Calculated properties

Ni12RhGe3 (P4/mmm) | DFT-r2SCAN | germanium 4p occupation number per atom: 3.1 | centroid of the occupied Ge 4p PDOS (E_F = 0): -4.99 eV
Pd2Pt9Cu (P4/mmm) | DFT-r2SCAN | palladium 4d occupation number per atom: 9.2 | centroid of the occupied Pd 4d PDOS (E_F = 0): -2.81 eV | platinum 5d occupation number per atom: 8.9 | centroid of the occupied Pt 5d PDOS (E_F = 0): -3.33 eV | copper 3d occupation number per atom: 9.7 | centroid of the occupied Cu 3d PDOS (E_F = 0): -2.16 eV
Zr5Au3 (P63/mcm, #193) | DFT-r2SCAN | zirconium 4d occupation number per atom: 3.1 | centroid of the occupied Zr 4d PDOS (E_F = 0): -1.77 eV | gold 5d occupation number per atom: 9.4 | centroid of the occupied Au 5d PDOS (E_F = 0): -5.42 eV
La3Ni2P2N3 (I4/mmm, #139) | DFT-r2SCAN | phosphorus 3p occupation number per atom: 3.2 | centroid of the occupied P 3p PDOS (E_F = 0): -5.27 eV | nitrogen 2p occupation number per atom: 4.0 | centroid of the occupied N 2p PDOS (E_F = 0): -3.37 eV
Cu2Zn8Ga (C2/m, #12) | DFT-r2SCAN | copper 3d occupation number per atom: 9.8 | centroid of the occupied Cu 3d PDOS (E_F = 0): -3.38 eV | zinc 3d occupation number per atom: 10 | centroid of the occupied Zn 3d PDOS (E_F = 0): -7.79 eV | gallium 4s occupation number per atom: 1.7 | centroid of the occupied Ga 4s PDOS (E_F = 0): -6.80 eV
Rh2Pd4Pt5 (C2/m, #12) | DFT-r2SCAN | rhodium 4d occupation number per atom: 8.1 | centroid of the occupied Rh 4d PDOS (E_F = 0): -2.71 eV | palladium 4d occupation number per atom: 9.2 | centroid of the occupied Pd 4d PDOS (E_F = 0): -2.91 eV | platinum 5d occupation number per atom: 8.9 | centroid of the occupied Pt 5d PDOS (E_F = 0): -3.32 eV
tetragonal tungsten bronze Sr3Nb5O15 | DFT-r2SCAN | niobium 4d occupation number per atom: 2.6 | centroid of the occupied Nb 4d PDOS (E_F = 0): -6.47 eV | oxygen 2p occupation number per atom: 5.0 | centroid of the occupied O 2p PDOS (E_F = 0): -5.17 eV
monoclinic CoV2O6 | r2SCAN+U | cobalt 3d occupation number per atom: 7.1 | VBM-referenced center of mass of the occupied Co 3d partial DOS: -2.58 eV | vanadium 3d occupation number per atom: 2.9 | VBM-referenced center of mass of the occupied V 3d partial DOS: -3.80 eV | oxygen 2p occupation number per atom: 4.8 | VBM-referenced center of mass of the occupied O 2p partial DOS: -2.98 eV